Calculated properties

DFT (r2SCAN) gives CrLaN4Zr2 (Cmcm) a mean Bader effective charge Q_B of La of 1.72 e, a mean Bader effective charge Q_B of Cr of 1.24 e, a mean Bader effective charge Q_B of Zr of 2.08 e and a mean Bader effective charge Q_B of N of -1.78 e.
r2SCAN shifted to the HSE06 gap gives Al2Ca2O9Sn2 (Pbcn) an index of refraction for a-polarized light (589 nm) of 1.81, a refractive index along the b axis at 589 nm of 1.83 and a refractive index along the c axis at 589 nm of 1.79.
DFT (r2SCAN) predicts that MgRh2Y (Fm-3m) has a C11 of 187 GPa, a C12 of 85.5 GPa and a C44 of 50.4 GPa.
r2SCAN+rVV10 gives Al4InSe7 (Pmn2_1) an atomic volume of 27.1 Å3/atom.